Calculated properties

According to HSE06 hybrid DFT, the (010) facet of CsK2Br3 in No. 71 (13.7 Å thick film) has an ionization energy of 6.58 eV.
According to HSEsol+SOC, the (110) facet of cubic double perovskite Cs2KInCl6 (7.7 Å thick film) has an ionization energy of 7.44 eV.
At the HSE06 hybrid DFT level, the (010) facet of barium zincate (BaZnO2) in No. 33 (7.3 Å thick film) shows an ionization energy of 4.83 eV.
According to r2SCAN meta-GGA, the (110) facet of half-Heusler ScNiSb (12.8 Å thick film) has an ionization energy of 3.89 eV.
At the DFT (PBEsol) level, the (11-20) facet of ordered Sc2CS0.5Se0.5 in No. 187 (5.2 Å thick film) shows an ionization energy of 4.01 eV.
At the HISS level, the (100) facet of MgZn2S3 in No. 36 (17.4 Å thick film) shows an ionization energy of 7.56 eV.
According to HSE06 hybrid DFT, the (100) facet of CsRb2MgBr5 in No. 71 (5.2 Å thick film) has an ionization energy of 6.18 eV.
According to DFT (PBEsol), the (11-20) surface of TlCdSbCl6 in P312 (13.7 Å film) has an ionization energy of 6.62 eV.